[r2SCAN+U] triclinic Cu₅Na₂Si₄O₁₄ (P-1, No. 2): free path beyond which half of the heat is carried at 300 K by the Boltzmann equation in r2SCAN+U = 47.3 nm, share of the heat-carrying phonons' scattering that is by four-phonon collisions at 300 K by the Boltzmann equation in r2SCAN+U = 11.0 %
[r2SCAN+U] rhombohedral CrF₃ (R-3c, No. 167): free path beyond which half of the heat is carried at 300 K by the Boltzmann equation in r2SCAN+U = 34.5 nm, share of the heat-carrying phonons' scattering that is by four-phonon collisions at 300 K by the Boltzmann equation in r2SCAN+U = 6.2 %
[r2SCAN+U] MgVO2 (R-3m): free path beyond which half of the heat is carried at 300 K by the Boltzmann equation in r2SCAN+U = 36.0 nm, share of the heat-carrying phonons' scattering that is by four-phonon collisions at 300 K by the Boltzmann equation in r2SCAN+U = 14.8 %
[r2SCAN+U] GdMnO3 (Pnma): free path beyond which half of the heat is carried at 300 K by the Boltzmann equation in r2SCAN+U = 36.7 nm, share of the heat-carrying phonons' scattering that is by four-phonon collisions at 300 K by the Boltzmann equation in r2SCAN+U = 6.0 %
[r2SCAN+U] monoclinic Cr₂F₅ (C2/c, No. 15): free path beyond which half of the heat is carried at 300 K by the Boltzmann equation in r2SCAN+U = 5.0 nm, share of the heat-carrying phonons' scattering that is by four-phonon collisions at 300 K by the Boltzmann equation in r2SCAN+U = 19.1 %
[r2SCAN+U] rhombohedral NiGeF₆ (R-3, No. 148): free path beyond which half of the heat is carried at 300 K by the Boltzmann equation in r2SCAN+U = 29.5 nm, share of the heat-carrying phonons' scattering that is by four-phonon collisions at 300 K by the Boltzmann equation in r2SCAN+U = 10.0 %
[r2SCAN+U] Cu6CrO8Cl (Fm-3m): free path beyond which half of the heat is carried at 300 K by the Boltzmann equation in r2SCAN+U = 45.0 nm, share of the heat-carrying phonons' scattering that is by four-phonon collisions at 300 K by the Boltzmann equation in r2SCAN+U = 11.1 %
[r2SCAN+U] monoclinic VMg₃O₄ (P2/c, No. 13): free path beyond which half of the heat is carried at 300 K by the Boltzmann equation in r2SCAN+U = 43.6 nm, share of the heat-carrying phonons' scattering that is by four-phonon collisions at 300 K by the Boltzmann equation in r2SCAN+U = 5.7 %
[r2SCAN+U] monoclinic Mn₂LiP₃O₁₀ (P2₁/m, No. 11): free path beyond which half of the heat is carried at 300 K by the Boltzmann equation in r2SCAN+U = 23.5 nm, share of the heat-carrying phonons' scattering that is by four-phonon collisions at 300 K by the Boltzmann equation in r2SCAN+U = 15.7 %
[r2SCAN+U] Li2Ni2GaAlO6 (C2): free path beyond which half of the heat is carried at 300 K by the Boltzmann equation in r2SCAN+U = 49.8 nm, share of the heat-carrying phonons' scattering that is by four-phonon collisions in r2SCAN+U at 300 K = 6.68 %
[r2SCAN+U] monoclinic MoGd₂O₆: free path beyond which half of the heat is carried at 300 K by the Boltzmann equation in r2SCAN+U = 25.4 nm, share of the heat-carrying phonons' scattering that is by four-phonon collisions at 300 K by the Boltzmann equation in r2SCAN+U = 5.0 %
[r2SCAN+U] rhombohedral MgCrTiP₃O₁₂ (R3c, No. 161): free path beyond which half of the heat is carried at 300 K by the Boltzmann equation in r2SCAN+U = 51.0 nm, share of the heat-carrying phonons' scattering that is by four-phonon collisions at 300 K by the Boltzmann equation in r2SCAN+U = 12.3 %